{"formula": "Mg6Ga2N", "sg": "Fm-3m", "xc": "r2SCAN", "λe-ph": 0.453, "electronic mean free path at T = 300 K [nm]": 8.247}
{"formula": "HfGe", "sg": "Fm-3m", "xc": "r2SCAN", "λe-ph": 0.219, "electronic mean free path at T = 300 K [nm]": 13.35}
{"formula": "ordered Hf0.5Ti0.5Si", "sg": "Pmn21", "xc": "r2SCAN", "λe-ph": 0.136, "electronic mean free path at T = 300 K [nm]": 15.61}
{"formula": "Ta3CN2", "sg": "Ima2", "xc": "r2SCAN", "λe-ph": 0.325, "electronic mean free path at T = 300 K [nm]": 8.946}